First-principles data

With CCSD(T)//ωB97X-D3(BJ), we obtain for the vapor-phase elimination of atomic Cl from SnOCl2 to give SnOCl (remark: not checked against measurements) a bond dissociation energy at 0 K of 2.94 eV.

With PBE0-D3(BJ)//ωB97X-D3(BJ), we obtain for the gas-phase dissociation ZnMeF → ZnMe + F (remark: not checked against measurements) a bond dissociation energy at 0 K of 5.36 eV.